Computed values

We ran r²SCAN+rVV10 on the (11$\bar{2}$0) facet of MgLaPt$_4$Al$_2$ (R$\bar{3}$m, no. 166) (10.7 Å film) and found that its work function φ is 4.22 eV.
We ran hybrid DFT (HSE06) on the (001) facet of Y$_2$GaTe (Cmcm, no. 63) (6.2 Å film) and found that its DOS near E$_F$ (about ±0.2 eV) is 0.937 states/eV per atom.
When a neutral Sc-site vacancy (next to 12 Ni and 4 Sc) in Sc$_3$Ni$_8$In (P3m1, no. 156) (36-atom cell, from the pure elements) is calculated with DFT (PBEsol), the E$_f$ is 2.76 eV.
We ran DD-r²SCANH on a neutral S vacancy (next to 3 Cd and 1 Mg) in Mg2Cd2S3Te (R3m) (32-atom cell) and found that its calculated max. energy gap near E$_F$ is 1.847 eV and its calculated E$_{gap}$ (HOMO-LUMO) is 1.847 eV.
When the (001) facet of LaPtGe$_2$ (Cmcm, no. 63) (8.8 Å film) is calculated with rev-vdW-DF2, the work function φ is 3.90 eV.
We ran DFT (r2SCAN) on the (11-20) surface of PtPd5 (P-6m2) (8.2 Å film) and found that its DOS near E$_F$ (about ±0.2 eV) is 2.199 states/eV per atom.
We ran DFT (r2SCAN) on Pb$_6$SeS$_5$ (P$\bar{6}$2m, no. 189) and found that its D$_{calc}$ is 7.470 g/cm3, its average nearest-neighbour interatomic distance is 3.007 Å, its cell parameter a is 7.185 Å, its lattice constant c is 7.371 Å, its average distance between S and its 6 nearest neighbours is 3.013 Å and its average distance between Se and its 6 nearest neighbours is 3.071 Å.
When Bi at the Mg position in ordered Mg$_{0.4}$Cd$_{0.2}$Zn$_{0.4}$Te (I$\bar{4}$m2, no. 119) (1 in 6) is calculated with optB86b-vdW, the total spin magnetic moment of the cell is 1 μ_B and the maximum local spin moment is 0.366 μ_B.
When the (10$\bar{1}$0) facet of 2H-copper aluminum oxide (9.9 Å film) is calculated with r²SCAN+D3(BJ), the calculated band gap is 1.75 eV.
When a neutral Sc-site vacancy (next to 2 C and 1 N) in Sc$_8$C$_3$N (R$\bar{3}$m, no. 166) (24-atom cell, from the pure elements) is calculated with DFT (PBEsol), the E$_f$ is 3.96 eV.
When the (100) facet of Li$_4$OBr$_2$ (I4/mmm, no. 139) (9.7 Å film) is calculated with PET-OMat-S (machine-learned potential), the surface energy is 0.34 J/m^2.
We ran DFT (r2SCAN) on the (101) facet of NbPd$_2$Al$_3$ (P4/mmm, no. 123) (8.5 Å film) and found that its surface energy is 1.91 J/m^2.
We ran DFT (PBEsol) on Ga at the Zn position in Pt$_9$CuZn$_2$ (P4/mmm, no. 123) (1 in 8) and found that its substitution energy E$_{sub}$ is -0.34 eV.
We ran HISS on WZn$_6$ (Fm$\bar{3}$m, no. 225) (remark: doubtful) and found that its DOS near E$_F$ (about ±0.4 eV) is 0.361 states/eV per atom.
We ran vdW-DF-C09 on the (110) facet of Ca$_2$Ti$_3$O$_8$ (C2/m, no. 12) (15.7 Å film) and found that its ionization potential is 5.95 eV.
We ran TM on MgSc2Hf (R-3m) and found that its DOS near E$_F$ (about ±0.2 eV) is 1.316 states/eV per atom and its average Fermi velocity is 1.713 10⁵ m/s.